Simulation summary

HISS gives K3NbSe2Te2 (Fmm2) a calculated minimum direct energy gap of 2.256 eV and a hole effective mass (harmonic mean over directions) of 0.762 mₑ.
DFT-LDA gives a neutral bismuth interstitial in indium bismuth telluride (InBi2Te4) (R-3m) (28-atom supercell, elemental reference states) (remark: doubtful: it includes the strain energy of another functional's geometry) a formation enthalpy of 0.6 eV.